{"formula": "In3Al4AsSb6", "sg": "Cm", "case": "Sn substituting for Al (site 3 of 4), 1 in 12", "xc": "HSE06", "calculated max. energy gap near EF [eV]": 0.343, "calculated HOMO-LUMO energy gap ΔEHL [eV]": 0.000}
{"formula": "1T-silicon ditelluride", "sg": "P-3m1, no. 164", "case": "point defect Al(Si), 11.1% Al substitution", "xc": "rSCAN", "remark": "doubtful", "average DOS within approximately ±0.4 eV of the Fermi level [states/eV per atom]": 0.354}
{"formula": "lanthanum diphosphide", "sg": "Cc, no. 9", "case": "point defect Sr(La) (site 3 of 4), sublattice concentration 1/8", "xc": "r2SCAN+D4", "remark": "doubtful: it includes the strain energy of another functional's geometry", "ΔE_sub [eV]": 1.8}
{"formula": "BaRu2As2", "case": "(101) slab, film thickness ~8 Å, plane indexed on the ordered lattice, Bi replacing the outermost As atoms", "xc": "WC", "average DOS within approximately ±0.2 eV of the Fermi level [states/eV per atom]": 0.970}
{"formula": "ScCuOS(100) surface", "sg": "P4/nmm, no. 129", "case": "12.6-Å-thick slab", "xc": "HSE06", "conduction band minimum below the vacuum level [eV]": 2.6}
{"formula": "Pd4Mg3Al", "sg": "Im-3m", "xc": "optB88-vdW", "remark": "doubtful: it includes the strain energy of another functional's geometry", "mixing energy relative to PdAl and PdMg in the Pm-3m structure [meV/atom]": -17.30}
{"formula": "ScSnO2", "sg": "R-3m, no. 166", "case": "point defect Mn(Sn), sublattice concentration 1/7", "xc": "PBEsol", "average DOS within approximately ±0.4 eV of the Fermi level [states/eV per atom]": 0.114, "spin polarisation near the Fermi level [%]": -5.98, "total spin moment per cell [μ_B]": 3.639, "maximum local spin moment [μ_B]": 3.333}
{"formula": "CsLiZrF6(11-20) surface", "sg": "P312, no. 149", "case": "8.2-Å-thick slab", "xc": "BEEF-vdW", "conduction band minimum below the vacuum level [eV]": 2.9}
{"formula": "Rh14CuAl", "sg": "P4/mmm, no. 123", "case": "point defect Al(Rh)⁰ (site 3 of 5), 32-atom simulation cell", "xc": "r²SCAN", "avg. 1NN radial relaxation around the defect (+ outward, − inward) [Å]": -0.003, "largest atomic shift in the host crystal [Å]": 0.085}
{"formula": "ZrSSe", "sg": "P2/m", "case": "neutral S vacancy, 24-atom cell", "xc": "rVV10", "remark": "doubtful: the moment doesn't fit the electron count, so bands are partly filled on this k-mesh", "total spin moment per cell [μ_B]": 1.444, "maximum local spin moment [μ_B]": 0.151}
{"formula": "Mn2TiSe4", "sg": "P1, no. 1", "xc": "HSE12s", "maximum local spin moment [μ_B]": 4.551}
{"formula": "Cs2MoOF5(100) surface", "sg": "I4mm, no. 107", "case": "9.7-Å-thick slab", "xc": "r2SCAN+D3(BJ)", "maximum local spin moment [μ_B]": 0.522}
{"formula": "FeCuO(110) surface", "sg": "P4/nmm, no. 129", "case": "8.0-Å-thick slab", "xc": "HSE06", "remark": "not the ground state; doubtful: it includes the strain energy of another functional's geometry", "surface energy σ [J/m^2]": 0.1}
{"formula": "Nb2WMo", "sg": "P4/mmm, no. 123", "case": "point defect W(Mo)⁰, 32 atoms per supercell, pure elements as reference", "xc": "r2SCAN+SOC", "formation enthalpy [eV]": 0.2}
{"formula": "magnesium aluminum oxide", "sg": "I4_1/amd, no. 141", "case": "point defect Br(O), sublattice concentration 1/16", "xc": "HSE06", "calculated max. energy gap near EF [eV]": 5.641, "calculated HOMO-LUMO energy gap ΔEHL [eV]": 0.000}
{"formula": "IrGa2", "sg": "P-62m", "case": "In substituting for Ga (12-fold site), 1 in 18", "xc": "optB86b-vdW", "remark": "doubtful: it includes the strain energy of another functional's geometry", "ΔE_sub [eV]": 0.9}
{"formula": "Mg3Pd12Al", "sg": "P4/mmm, no. 123", "case": "point defect Mg(Pd)⁰ (site 5 of 5), 32 atoms per supercell, pure elements as reference", "xc": "r²SCAN", "formation enthalpy [eV]": -1.0}
{"formula": "InGa4NAs4(11-20) surface", "sg": "R3m, no. 160", "case": "3.9-Å-thick slab", "xc": "HISS", "valence band maximum below the vacuum level [eV]": 6.1}
{"formula": "K2O6IBr", "sg": "R3m, no. 160", "xc": "PBEsol", "C33 [GPa]": 26.30, "C44 [GPa]": 16.34, "maximum zone-centre vibrational frequency of the computational cell [cm^-1]": 774.6, "Voigt-Reuss-Hill Poisson ratio ν_VRH": 0.225, "longitudinal sound velocity vl (polycrystalline) [km/s]": 3.372, "polycrystalline shear wave velocity [km/s]": 2.008}
{"formula": "YPt2In(010) surface", "sg": "P2_1/m, no. 11", "case": "6.5-Å-thick slab", "xc": "HSE06", "calculated Eg [eV]": 0.0}
{"formula": "BaHfAs2O8", "sg": "P-3", "case": "Ge substituting for As, 1 in 6", "xc": "HSE06", "remark": "doubtful: it includes the strain energy of another functional's geometry", "ΔE_sub [eV]": 1.3}
{"formula": "Pb2Sn2SeTe3", "sg": "R-3m, no. 166", "case": "point defect V(Se)⁰, 32 atoms per supercell, pure elements as reference", "xc": "WC", "remark": "doubtful: it includes the strain energy of another functional's geometry", "formation enthalpy [eV]": 2.5}
{"formula": "Ca5As4P4", "sg": "C2/m", "case": "(010) surface, 12.1 Å film", "xc": "r2SCAN+D3(BJ)", "valence band maximum below the vacuum level [eV]": 3.8}
{"formula": "NbSe5", "sg": "Cmcm, no. 63", "case": "isolated sheet, layer count 2", "xc": "rVV10", "cleavage energy [J/m^2]": 0.4}